DFT results

Within PBEsol on HSE06 geometries, As on N's site in β-Si3N4 (P63/m) (charge -1, spin 1/2, on the N site with 3 Si at a mean 1.74 Å, about C1 symmetry, nucleus: N with 3 Si at 1.71 to 1.76 Å, 1.76 Å from the atom with the most spin) (remark: this charge is never the stable one; the sign means little, as η is near 1) is found to have a quadrupolar coupling constant CQ for nitrogen-14 of 1.35 MHz. Within r2SCAN on HSE06 geometries, copper incorporated on the silicon sublattice (Cu_{Si}) in sinoite (disilicon dinitride oxide) (charge -2, spin 1/2, about C1 symmetry, nucleus: N with 2 Si at 1.65 Å and 1 Cu at 1.96 Å, 1.96 Å from the atom with the most spin) is found to have a quadrupolar coupling constant CQ for nitrogen-14 of -1.61 MHz and a Voronoi spin population of the atom of 0.079 electrons. Interstitial nickel (Ni_{i}) in wurtzite gallium mononitride (P6_3mc) (charge +1, spin 1/2, about Cs symmetry, nucleus: N with 1 Ni at 1.92 Å and 4 Ga at 1.93 to 2.10 Å, 1.92 Å from the atom with the most spin) was studied in r2SCAN on HSE06 geometries, where its quadrupolar coupling constant CQ for nitrogen-14 equals -0.62 MHz and its Voronoi spin population of the atom equals 0.082 electrons. Within r2SCAN on HSE06 geometries, carbon incorporated on the nitrogen sublattice (C_{N}) in wurtzite aluminium nitride (charge +2, spin 1/2, about Cs symmetry, nucleus: N with 4 Al at 1.84 to 1.91 Å, 3.16 Å from the atom with the most spin, mean of 2 alike) (remark: this charge is never the stable one; the ground state is unsure; the sign means little, as η is near 1) is found to have a quadrupolar coupling constant CQ for nitrogen-14 of -0.38 MHz. Within r2SCAN on HSE06 geometries, the nitrogen–nitrogen complex (N_{i}–N_{i}) in 4H-carborundum (P6_3mc) (4H polytype, charge +1, spin 1/2, about C1 symmetry, nucleus: N with 1 C at 1.39 Å and 2 Si at 1.67 to 1.73 Å, part of the defect, 2.14 Å from the atom with the most spin) (remark: this charge is never the stable one) is found to have a quadrupolar coupling constant CQ for nitrogen-14 of 2.32 MHz and a Voronoi spin population of the atom of 0.159 electrons.